Calculated properties

formula	method	remark	result
cubic RbF(100) on an orthorhombic Sc2Se3(001) substrate	r²SCAN+rVV10	-	work of separation 0.653 J/m2; shortest interatomic distance across the interface 1.93 angstrom; interface dipole potential -2.72 eV
Pnma SrHfO3(010) on R-3m LaCuO2(01-12)	r²SCAN+rVV10	-	work of separation 1.39 J/m2; shortest interatomic distance across the interface 2.13 angstrom; interface dipole potential 1.01 eV
C2/m CuAl(001) on F-43m CuI(110)	r²SCAN+rVV10	this method failed a lab check: work of separation	work of separation 1.23 J/m2
cubic NaCl(100) on an orthorhombic Ca2GeO4(100) substrate	r²SCAN+rVV10	-	work of separation 0.567 J/m2; shortest interatomic distance across the interface 2.36 angstrom; interface dipole potential 1.46 eV
cubic KI(100) on a tetragonal NaMgAs(001) substrate	r²SCAN+rVV10	-	work of separation 0.204 J/m2; shortest interatomic distance across the interface 3.21 angstrom; interface dipole potential 0.196 eV
cubic SrMg(110) on a hexagonal AlN(10-10) substrate	r²SCAN+rVV10	this method failed a lab check: work of separation	work of separation 1.52 J/m2
I41/a CaZnF4(001) on Fd-3m La2Sn2O7(100)	r²SCAN+rVV10	-	work of separation 1.18 J/m2; shortest interatomic distance across the interface 2.05 angstrom; interface dipole potential 0.426 eV
hexagonal BN(0001) on a hexagonal CdSe(0001)A substrate	r²SCAN+rVV10	-	work of separation 0.148 J/m2; shortest interatomic distance across the interface 3.30 angstrom; interface dipole potential -0.169 eV
cubic Na2Te(111) on an orthorhombic SrCaSi(100) substrate	r²SCAN+rVV10	-	work of separation 0.891 J/m2; shortest interatomic distance across the interface 3.03 angstrom; interface dipole potential -0.198 eV
cubic CdTe(110) on a tetragonal ZnSnSb2(110) substrate	r²SCAN+rVV10	-	work of separation 0.964 J/m2; shortest interatomic distance across the interface 2.65 angstrom; interface dipole potential -0.0201 eV
P63/mmc Ti(0001) on P-3m1 La2O2S(0001)	r²SCAN+rVV10	this method failed a lab check: work of separation	work of separation 2.32 J/m2
cubic CaSe(100) on a tetragonal BaHfN2(001) substrate, lattice match 2	r²SCAN+rVV10	-	work of separation 0.402 J/m2; shortest interatomic distance across the interface 2.51 angstrom; interface dipole potential 0.943 eV
hexagonal Zr(10-10) on an orthorhombic MgGeN2(100) substrate	r²SCAN+rVV10	this method failed a lab check: work of separation	work of separation 3.75 J/m2
cubic PtIn2(111) on a cubic ZnS(111)B substrate, lattice match 4	r²SCAN+rVV10	this method failed a lab check: work of separation	work of separation 1.21 J/m2
cubic SrO(100) on an orthorhombic CuSbS2(001) substrate	r²SCAN+rVV10	-	work of separation 0.644 J/m2; shortest interatomic distance across the interface 1.96 angstrom; interface dipole potential -1.61 eV
P63/mmc Ru(0001) on P63/m Si3N4(10-10)	r²SCAN+rVV10	this method failed a lab check: work of separation	work of separation 2.77 J/m2
cubic Al(111) on a monoclinic MgWO4(010) substrate	r²SCAN+rVV10	this method failed a lab check: work of separation	work of separation 0.539 J/m2
cubic NaI(100) on a tetragonal CaO2(001) substrate	r²SCAN+rVV10	-	work of separation 0.282 J/m2; shortest interatomic distance across the interface 3.42 angstrom; interface dipole potential -0.0363 eV
tetragonal TiAlN2(001) [rock salt (100)] on a rhombohedral Ni3S2(10-11) substrate	r²SCAN+rVV10	-	work of separation 2.60 J/m2; shortest interatomic distance across the interface 2.42 angstrom; Φ(TiAlN2) − Φ(Ni3S2) -2.78 eV
cubic MgPd(100) on a cubic HfN(100) substrate	r²SCAN+rVV10	-	work of separation 3.40 J/m2; shortest interatomic distance across the interface 2.17 angstrom; Φ(MgPd) − Φ(HfN) 2.32 eV
tetragonal SnO2(100) on a trigonal MgCl2(0001) substrate	r²SCAN+rVV10	-	work of separation 0.231 J/m2; shortest interatomic distance across the interface 3.12 angstrom; interface dipole potential 0.326 eV
cubic ScPt(110) on a hexagonal InGaO3(10-12) substrate	r²SCAN+rVV10	this method failed a lab check: work of separation	work of separation 2.65 J/m2
Fm-3m ScAs(100) on Fm-3m MnO(100)	r²SCAN+rVV10	this method failed a lab check: work of separation	work of separation 0.890 J/m2
hexagonal ZnO(0001)A on a trigonal MgBr2(0001) substrate	r²SCAN+rVV10	-	work of separation 0.582 J/m2; shortest interatomic distance across the interface 1.93 angstrom; interface dipole potential -0.876 eV